First-principles data

[r2SCAN meta-GGA] orthorhombic Ni2Si [Pnma], V_Ni–Cl complex, the lowest of the inequivalent Ni sites, Cl next to 8 Ni, one Si atom moved from its own site to a site of Ni: minimum Cl-Ni distance = 2.15 angstrom, distance from Cl to the nearest ideal Si lattice site (vacant) = 0.29 angstrom